{"compound": "ZnHgSe2", "space_group": "R3m, no. 160", "system": "Ga(Hg) center, -1% biaxial strain in the (0001) plane (cubic {111}), 1 in 7 substituted", "method": "PBEsol", "a-axis lattice constant [Å]": 4.108, "lattice constant c [Å]": 20.65, "average distance from the dopant site to its 4 nearest neighbors [Å]": 2.438, "volume change per atom [%]": -0.373}
{"compound": "wurtzite boron nitride", "system": "(10-10) face, 6.6 Å thick", "method": "revPBE", "ionization energy [eV]": 5.76}